DFT results

Within r²SCAN+rVV10, orthorhombic NaSbO4H2 [#30] is found to have a magnetic moment per atom of 0.00 μB/atom.
monoclinic CuCrO5As [#15] was studied in r²SCAN+rVV10 (remark: the magnetic order is undecided), where its magnetic moment per atom equals 0.25 μB/atom.
Within DFT-PBE, HfBe [Cmcm] is found to have a magnetic moment per atom of 0.00 μB/atom.
YNiZn [Pnma] was studied in DFT-PBE, where its magnetic moment per atom equals 0.00 μB/atom.
orthorhombic AlLiS2 [#33] was studied in DFT-HSE06, where its magnetic moment per atom equals 0.00 μB/atom.
Within DFT-r2SCAN, tetragonal Ta2GdGe2 [#123] is found to have a magnetic moment per atom of 1.43 μB/atom.
rhombohedral TcLi2I6 [#148] was studied in r²SCAN+rVV10, where its magnetic moment per atom equals 0.00 μB/atom.
Within r²SCAN+rVV10, monoclinic In2Te3 [#9] is found to have a magnetic moment per atom of 0.00 μB/atom.
hexagonal PbPt2Nd [#194] was studied in DFT-r2SCAN (remark: 4f moments left out), where its magnetic moment per atom equals 0.00 μB/atom.
Within DFT-PBE, tetragonal CrO2 [#87] is found to have a magnetic moment per atom of 0.67 μB/atom. Experimentally, CrO2 (P42/mnm) has a saturation moment per atom of 0.677 μB (0 K).
Mn4Co4N [I4/mmm] was studied in DFT-r2SCAN, where its magnetic moment per atom equals 2.00 μB/atom.
rhombohedral Sb4Te2Se [#166] was studied in DFT-PBE, where its magnetic moment per atom equals 0.00 μB/atom.
triclinic Mn7K6Sb3O18 [#2] was studied in r²SCAN+U, where its magnetic moment per atom equals 0.00 μB/atom.
K5Cu4O9 [Immm] was studied in DFT-r2SCAN, where its magnetic moment per atom equals 0.00 μB/atom.
orthorhombic Pt2Ni2FeTh [#51] was studied in DFT-r2SCAN, where its magnetic moment per atom equals 0.61 μB/atom.
Within PBE+D3, SbCl5 [C2/m] is found to have a magnetic moment per atom of 0.00 μB/atom.